[binary-encounter-Bethe (BEB) theory on G0W0 levels//ωB97X-D3(BJ)] gaseous CH2I2, name: diiodomethane (remark: not checked against measurements): total electron ionization cross section at 70 eV = 13.7 Å², total electron ionization cross section at 100 eV = 12.5 Å², total electron ionization cross section at 200 eV = 9.15 Å², total electron ionization cross section at 500 eV = 5.04 Å², total electron ionization cross section at 1000 eV = 2.97 Å²
[HSE06-D3(BJ)//r2SCAN+rVV10] hydroxylated wurtzite ZnO(0001) (5.6 bridging OH nm⁻²), reaction O-SnI3* + H2O → O-SnI2(OH)* + HI (co-reactant's ligand exchange; following O-H* + SnI4 → O-SnI3* + HI; the grafted Sn is bonded to two O of the surface; one surface proton has also moved), A = 1.08 nm² per surface cell (remark: not checked against measurements; the polar slab has an unscreened field): reactant adsorption energy (negative if bound) = -1.28 eV, reaction energy ΔE, separated reactants → separated products, at the most favorable site found = 1.10 eV
[r²SCAN] amorphous In2O3 (a-In2O3), In atom (bonded to 6 O at 2.10 to 2.37 Å), non-defective cell, melt-quench realization 5 (remark: such values missed their lab check, which had only other elements; a learned potential made the glass; the sign means little, as η is near 1): ¹¹⁵In quadrupolar coupling constant C_Q = 190 MHz, ηQ = 0.97
[ωB97M-V/C-PCM//B3LYP-D4] cleavage of the Si–O bond by aqueous OH⁻ in the Si(OH)F2-OSiH3 cluster model of SiO2, 4 extra explicit H2O, [etchant] = 1 M, associative pathway (remark: this method missed its lab check; the change with temperature is unreliable): log10 of the Eyring rate constant per bond (s⁻¹) at 80 °C and 1 M etchant = 4.3
[DD-RSH-CAM] C-type lanthanum sesquioxide, Ti_i defect: nearest-neighbour Ti–O distance, charge state +4 = 1.78 Å, nearest-neighbour Ti–O distance, charge state +3 = 1.91 Å, nearest-neighbour Ti–O distance, charge state +2 = 2.05 Å, nearest-neighbour Ti–O distance, charge state +1 = 2.34 Å, nearest-neighbour Ti–O distance, charge state 0 = 2.21 Å
[RPBE] Be at the Σ9 (114)[1-10] symmetric tilt grain boundary in bcc Mo, one solute atom per 0.84 nm² (remark: the same calculation in r2SCAN missed its lab check): E_seg,min (from a bulk Mo substitutional site, negative if bound) = -1.05 eV
[r2SCAN+rVV10] fluorinated monoclinic HfO2(-111) with a surface F density of 18.3 × 10¹⁴ cm⁻², surface Hf atom (bonded to 3 O and 4 F, and to F of the adsorbate; 2.1 Å below the adsorbate-free surface's top heavy atom) beside intact adsorbed ClF3, surface coverage 0.76 nm⁻² (remark: the surface is metastable, as it has a lower form; partly dissociated, with a bond stretched by over 18%; a bond of the surface opens): length of the shortest hafnium–oxygen bond = 1.96 Å, Hf-O bond length (max) = 2.30 Å, length of the shortest hafnium–fluorine bond = 2.05 Å, Hf-F bond length (max) = 2.41 Å, surface–adsorbate Hf–F bond length = 2.10 Å
[r2SCAN molecular dynamics] a-SiO2 with an areal Si-CH3 density of 4.1 per nm², one impact of a neutral 15 eV Ar atom, perpendicular incidence, aimed 0.1 Å off the highest Si atom, path 1.28 Å from H (1.7 Å above the top) and 1.40 Å from C (0.8 Å above the top), substrate at 0 K (remark: the total energy wasn't well conserved; the error in the total energy is over a tenth of the energy lost; one trajectory, not a mean; a learned potential made the glass): final KE of the retained atoms (t = 557 fs) = 2.55 eV, increase in potential energy at the end of the 557 fs run = 3.13 eV, dissipated energy E_diss from damping that mimics the surrounding solid (end of run, 557 fs) = 8.07 eV
[rev-vdW-DF2] solid Hf(C7H13N2)2(NEt2)2 (C7H13N2 has SMILES CN=C(C)C=C(C)[N-]C), molecular crystal, space group P21/c, 4 formula units per primitive cell, hypothetical packing copied from the Zr analogue: average Hf-N bond distance = 2.200 Å, closest approach of hydrogen atoms in different molecules = 2.13 Å, shortest intermolecular C···H distance = 2.70 Å, closest approach of carbon atoms in different molecules = 3.47 Å
[r2SCAN+rVV10] bare cubic TaN(100), distorted, I atom (bonded to 2 Ta of the surface) of reacted HI (split into I (on Ta) and H (on Ta)), coverage 0.65 per nm² (remark: the thin slab distorts; the surface is metastable, as it has a lower form; other products may be lower): min. I-Ta bond length (to surface) = 2.97 Å, maximum I–Ta bond distance to the substrate = 3.01 Å, vertical offset Δz from the highest non-H atom of the pre-adsorption surface = 2.1 Å
[rev-vdW-DF2 with HSE06 band edges] InAl3As4 (P-43m), Mg on Al's site, an ordered alloy, with the pure elements as reservoirs (remark: not checked against measurements): defect formation enthalpy with the Fermi energy at midgap = 0.17 eV, favored charge state for the Fermi level at the gap center = -1 e
[rev-vdW-DF2 on r2SCAN+rVV10 geometries] non-crystalline GeS2, reaction Ge-S + H2 → Ge-H + H-S of one molecule with one Ge-S bond, site selected as typical, Ge–S distance 2.26 Å, first shell of 4 S for the attacked Ge and 2 Ge for the leaving S, Ge–S–Ge = 83° (remark: the same calculation in r2SCAN+rVV10 missed its lab check on reaction energies; a learned potential made the glass): energy of the product minus that of the free molecule plus the empty glass = 0.50 eV